First-principles data

- structurally rearranged amorphous SiO₂ carrying free OH groups after adsorbing 2.8 HCl molecules per square nanometer, reaction HCl(g) → HCl(surface, split or whole), 1.45 nm² surface cell: HSE06//r²SCAN+rVV10 (remark: not checked against measurements; a rebuilt layer, which a real surface needn't reach; its edge-sharing tetrahedra may be unusually reactive; one patch of a glass that a learned potential made) mean differential reaction energy over the range from zero to this coverage -0.87 eV, mean reaction energy between 1.4 nm⁻² and this coverage -0.58 eV